First-principles data

Q: What does DFT-PBEsol give for KRuTeO₆ (P312) (remark: not the ground state)?
A: The mean density of states in a window of roughly ±0.2 eV centred on E_F is 0.359 states/eV per atom, the degree of spin polarisation around E_F is 62.53 %, the shear modulus (VRH average) is 24.93 GPa, the Young's modulus E in the Hill approximation is 64.78 GPa, the elastic constant C11 is 164.1 GPa and the elastic constant C12 is 87.00 GPa.

Task: estimate the DFT-HSE06 result for MnFe₄Ni (Amm2).
Answer: mean density of states in a window of roughly ±0.2 eV centred on E_F 0.300 states/eV per atom, degree of spin polarisation around E_F -25.27 % and largest local spin magnetic moment μ_spin 3.586 μB

Task: estimate the AM05 result for the (0001) surface of Ti3Nb2Al2 (R-3m) (20.0 Å film).
Answer: mean density of states in a window of roughly ±0.2 eV centred on E_F 1.180 states/eV per atom

Task: estimate the r²SCAN+SOC result for a (112̄0)-oriented ordered Ta₀.₅Nb₀.₅W₂ surface (P3̄m1) (film thickness 9.0 Å).
Answer: mean density of states in a window of roughly ±0.2 eV centred on E_F 0.654 states/eV per atom

Q: What does DFT-r2SCAN give for SrPd₂Ga (P6₃/mmc)?
A: The mean density of states in a window of roughly ±0.2 eV centred on E_F is 0.431 states/eV per atom.

Q: What does DFT-PBEsol give for the (100) surface of USbSe (P4/nmm) (10.2 Å film)?
A: The mean density of states in a window of roughly ±0.2 eV centred on E_F is 2.114 states/eV per atom and the degree of spin polarisation around E_F is 89.52 %.

Q: What does r²SCAN+SOC give for the (110) surface of TiRhCu (I4mm) (6.7 Å film)?
A: The mean density of states in a window of roughly ±0.2 eV centred on E_F is 0.759 states/eV per atom.

Task: estimate the DFT-r2SCAN result for the (100) surface of Sr2FeMoO6 (I4/m) (8.3 Å film) (remark: doubtful).
Answer: mean density of states in a window of roughly ±0.2 eV centred on E_F 0.133 states/eV per atom, degree of spin polarisation around E_F -100 % and largest local spin magnetic moment μ_spin 3.640 μB